Calculations on the reaction H2O(g) → OH* + H* (dissociative adsorption) at the two atoms of one dimer (bare Si and bare Si) on otherwise Cl-covered Si(001)-2×1 (2.36 nm² cell) with HSE06-D3(BJ)//r²SCAN+rVV10 (remark: not checked against measurements) yield an adsorption energy before reaction (negative if bound) of -1.16 eV and a reaction energy (from the separated reactants to the product) of -2.77 eV.